Simulation summary

Y3Se2S2 (C2/m) was studied in MACE-MPA-0 (machine-learned potential), where its lowest zone-centre optic mode frequency (negative when imaginary) equals 75.61 cm^-1. Within PET-OMat-S (machine-learned potential), CoPdNi2 (I-4m2) is found to have a lowest zone-centre optic mode frequency (negative when imaginary) of 156.1 cm^-1. Ir2In3 (P-3m1) was studied in LDA, where its lowest zone-centre optic mode frequency (negative when imaginary) equals 91.34 cm^-1. BaPdIn (C2/m) was studied in PBEsol, where its lowest zone-centre optic mode frequency (negative when imaginary) equals 39.99 cm^-1. Within MEAM (force field), Pd4Ni5 (I4/mmm) is found to have a lowest zone-centre optic mode frequency (negative when imaginary) of 118.0 cm^-1. Sc5ZrRh6 (Cmmm) was studied in PBEsol, where its lowest zone-centre optic mode frequency (negative when imaginary) equals 110.6 cm^-1. Within PET-OMat-S (machine-learned potential), Co2Ni3Al2 (C2/m) is found to have a lowest zone-centre optic mode frequency (negative when imaginary) of 132.3 cm^-1. RuCuZn2 (Fm-3m) was studied in PBEsol, where its lowest zone-centre optic mode frequency (negative when imaginary) equals 166.9 cm^-1. Within rigid-ion Morse (force field), LiNbO3-type magnesium titanate (R3c) is found to have a lowest zone-centre optic mode frequency (negative when imaginary) of 210.5 cm^-1. Within PET-OMAD-S (machine-learned potential), KRhTe2 (P-3m1) is found to have a lowest zone-centre optic mode frequency (negative when imaginary) of 89.52 cm^-1. TiMnAl2 (P4/mmm) was studied in PBEsol, where its lowest zone-centre optic mode frequency (negative when imaginary) equals 180.3 cm^-1. Co8Pt3 (C2/m) was studied in PBEsol, where its lowest zone-centre optic mode frequency (negative when imaginary) equals 81.07 cm^-1. HfTiSnS6 (Cm) was studied in PET-OMat-S+D3(BJ) (machine-learned potential), where its lowest zone-centre optic mode frequency (negative when imaginary) equals -42.47 cm^-1. Within SevenNet-l3i5 (machine-learned potential), YCo2Zn (R3m) is found to have a lowest zone-centre optic mode frequency (negative when imaginary) of 102.5 cm^-1. MgPt5Pd2 (I4/mmm) was studied in PBEsol, where its lowest zone-centre optic mode frequency (negative when imaginary) equals 78.65 cm^-1. AuSnBi (F-43m) was studied in PBEsol, where its lowest zone-centre optic mode frequency (negative when imaginary) equals 87.76 cm^-1.